DFT results

reaction Ru(dmbd)(CO)3* + O* → Ru(CH3C(CH)C(CH2)CH3)(CO)3* + OH* on Ru(10-11), dmbd: 2,3-dimethylbutadiene by rev-vdW-DF2 (remark: this method missed its lab check) => ΔE‡ from the separately adsorbed reactants 1.61 eV
CH2C(C)CH2* + O* -> CH2C(C)CH* + OH* on Mo (111) by RPBE//rev-vdW-DF2 => ΔE‡ from the separately adsorbed reactants 0.80 eV